Task: estimate the r²SCAN result for the (111) surface plane of calcium cobalt silicide CaCoSi$_{2}$ (space group #11) (treated as non-magnetic).
Answer: surface energy γ 1.30 J/m²

Task: estimate the r2SCAN+U result for FeLiOF$_{2}$ (space group #15).
Answer: E$_{form}$ -2.50 eV/atom